First-principles data

| crystal | space group | theory | lowest zone-center optical phonon frequency (negative if imaginary) [cm⁻¹] |
|---|---|---|---|
| tetragonal Au4Cu | I4/m, #87 | EAM (force field) | 71.90 |
| orthorhombic Ca6SnZn5 | Immm, #71 | PET-OMat-S (machine-learned potential) | 44.66 |
| tetragonal Ti2ZnZr3 | P4/mmm, #123 | DFT-PBEsol | 74.77 |
| orthorhombic In2Ti | Cmmm, #65 | MACE-MPA-0 (machine-learned potential) | 84.46 |